First-principles data

BCl3 on the Co(0001) surface covered by one monolayer of H occupying fcc threefold hollows, coverage 1.19 × 10¹⁴ cm⁻², molecular state by rev-vdW-DF2 (remark: not checked against measurements) -> adsorption energy (negative if bound) -0.34 eV
Mo (molybdenum) [Im-3m], Sn randomly substituted for Mo, N_defects/N_sites = 6.0/100 by PBEsol -> root-mean-square displacement of the atoms from their lattice sites 0.06 Å, largest principal strain against the perfect crystal at equal volume (in any cell, uncertain by up to 2 points) 0.2 %
elementary step HCO* → CO* + H* on the Al/Cu-terminated θ-CuAl2(101) surface by harmonic transition-state theory on r²SCAN+rVV10//rev-vdW-DF2 (remark: the same calculation in rev-vdW-DF2 missed its lab check on barriers; the surface itself rearranges) -> log10 of the forward rate constant in s⁻¹ (200 °C) 1.9, log10 of the forward rate constant in s⁻¹ (300 °C) 4.2, log10 of the forward rate constant in s⁻¹ (400 °C) 5.8
alpha-alumina [R-3c], N interstitial (N_i), in the q = -3 charge state by r²SCAN + T-matrix (remark: not checked against measurements; the defect's scattering is probably a little low; a charged defect's resonance can depend on the cell's size) -> lowest resonant phonon-scattering frequency (sharp or broad, from the scattering phase shifts) 5.4 THz
amorphous In-Ga-Zn oxide (In:Ga:Zn = 1:3:2), O atom (bonded to 2 Ga and 1 Zn; 3.21 Å from the defect) at interstitial H (charge -1; as H on metal; nearest metals Ga at 1.8 Å, Zn at 1.8 Å, Zn at 2.8 Å, In at 2.9 Å and Ga at 3.1 Å) by r2SCAN (remark: not checked against measurements; a learned potential made the glass; usually not the lowest form at this charge; without the cell's charged background, about 0.2 eV higher per unit of positive charge; with the core hole its sign may differ) -> initial-state O 1s binding-energy shift (relative to its element's mean in the defect-free film) 0.29 eV, initial-state O 1s binding-energy shift (relative to the same atom without the defect) 0.01 eV
Si dangling bond (backed by three O) with added O near the interface of nitrided SiO2 on Si(001), depth in a-SiO2 = 5.9 Å, relative to interface 1 by r2SCAN (remark: one site in one model; the site was built around H, so may be tight; a lower structure may be missing; the passivant also bonds to other atoms; not checked against measurements) -> binding energy (positive if bound) relative to a free O atom (charge -1 before and after) 7.87 eV, binding energy (positive if bound) relative to a free O atom (Fermi level at the VBM of Si) 6.33 eV, binding energy (positive if bound) relative to a free O atom (Fermi level at mid-gap of Si) 6.71 eV, binding energy (positive if bound) relative to a free O atom (Fermi level at the CBM of Si) 7.09 eV
alpha-quartz silica [P3221], Na-Mg pair (Na_i–Mg_Si), minimum-energy configuration at every charge state by HSE06 (remark: the supercell may bias an open shell's anisotropy; depends on the cell's size; not checked against measurements) -> lowest principal value of the elastic dipole (positive if it expands the crystal) (charge 0) -1.9 eV, middle principal value of the elastic dipole (positive if it expands the crystal) (charge 0) 7.0 eV, highest principal value of the elastic dipole (positive if it expands the crystal) (charge 0) 16.6 eV
AlN (aluminum nitride), C interstitial (C_i), in the q = -2 charge state by r²SCAN + T-matrix (remark: not checked against measurements; the defect's scattering is probably a little low; a charged defect's resonance can depend on the cell's size) -> lowest resonant phonon-scattering frequency (sharp or broad, from the scattering phase shifts) 5.8 THz
non-crystalline Ga2O3, Ga atom (bonded to 4 O; 3.27 Å from the defect) at an O vacancy (charge 0; the missing O was bonded to 3 Ga; nearest metals Ga at 1.6 Å, Ga at 1.8 Å, Ga at 2.1 Å, Ga at 3.1 Å and Ga at 3.3 Å) by LAK on r²SCAN geometries (remark: such values missed their lab check; a learned potential made the glass) -> quadrupole coupling C_Q of ⁷¹Ga 18.2 MHz
bare (111)-oriented aluminum surface, ordered monolayer of the sulfonic acid C18H38O3S (R-SO3H → RSO3* + ½ H2, R = octadecyl), 3.63 × 10¹⁴ molecules/cm², 1 per cell by rev-vdW-DF2 (remark: this kind of calculation missed its lab check; such tilts were far too large) -> tilt of the tails from the surface normal 48 degrees
gas-phase ligand exchange Ir(Me-amd)(CO)2 + AlH3 → IrH(CO)2 + AlH2(Me-amd), Me-amd: N,N'-dimethylacetamidinate by transition-state theory with Eckart tunneling on ωB97M-V//ωB97X-D3(BJ) (remark: not checked against measurements; in ωB97M-V at 300 °C it's limited by collisions, so only an upper bound; one step's saddle wasn't found in DFT; part of the path wasn't followed, so the barrier may be higher; overstated, as the saddle lies below the reactants; the pair may be trapped as a complex) -> log10 of the reaction probability per collision (100 °C, high-pressure limit) 0.0, log10 of the reaction probability per collision (200 °C, high-pressure limit) 0.0, log10 of the reaction probability per collision (300 °C, high-pressure limit) 0.0, log10 of the reaction probability per collision (400 °C, high-pressure limit) 0.0
monoclinic HfO2 [P21/c], Ba on Hf's site next to a vacancy of O, charge -1, spin 1/2, on the O site with 3 Hf at a mean 2.08 Å, about C1 symmetry, nucleus: Ba with 8 O at 2.38 to 3.37 Å, part of the defect, 3.54 Å from the atom with the most spin by r²SCAN on HSE06 geometries (remark: the isotropic part lacks core polarization) -> isotropic ¹³⁷Ba hyperfine coupling a 441 MHz, axial ¹³⁷Ba hyperfine coupling b (A∥ = a + 2b) 47.0 MHz
gaseous Co(CO)(NO)(OH2), name: aqua(carbonyl)(nitrosyl)cobalt by G0W0@ωB97X-D3(BJ)//ωB97X-D3(BJ) (remark: not checked against measurements; spin-contaminated) -> binding energy of occupied level 13 (counted from the highest, with levels of like energy grouped) 16.2 eV, binding energy of occupied level 14 (counted from the highest, with levels of like energy grouped) 17.4 eV, binding energy of occupied level 15 (counted from the highest, with levels of like energy grouped) 18.6 eV, binding energy of occupied level 16 (counted from the highest, with levels of like energy grouped) 20.0 eV, binding energy of occupied level 17 (counted from the highest, with levels of like energy grouped) 20.9 eV, binding energy of occupied level 18 (counted from the highest, with levels of like energy grouped) 21.6 eV
the reaction Ti(CH3)* → Ti* + CH3* on Si/Ti-terminated C54-TiSi2(131) (axes a < b < c) by harmonic transition-state theory on r²SCAN+rVV10//rev-vdW-DF2 (remark: the same calculation in rev-vdW-DF2 missed its lab check on barriers) -> log10 of the forward rate constant in s⁻¹ (200 °C) 2.2, log10 of the forward rate constant in s⁻¹ (300 °C) 4.0, log10 of the forward rate constant in s⁻¹ (400 °C) 5.2, log10 of the backward rate constant in s⁻¹ (300 °C, per site at unit coverages) 9.1
the reaction Al(CH3)3* → Al(CH3)2* + CH3* on Al-terminated Al3Ta(110) precovered with 3.6 N(CH3)2 per nm², 1.4 nm² cell by rev-vdW-DF2 (remark: this method missed its lab check on clean surfaces' barriers; the saddle has no imaginary mode on a rigid slab; the layer rearranges into a higher form than its reference, and a lower one may exist; the barrier may be too low, as DFT didn't follow the whole path; the saddle is mainly another motion than the bond's breaking) -> energy of the transition state relative to the gas-phase reactant 0.32 eV
bare CoSi2(111) slab whose topmost trilayer is Si–Co–Si, intact adsorbed SnCl4, coverage 0.91 × 10¹⁴ cm⁻² by r²SCAN on r²SCAN+rVV10 geometries (remark: partly dissociated, with a bond stretched by over 18%; at best metastable, as a reacted form is lower) -> work function with the adsorbate 5.55 eV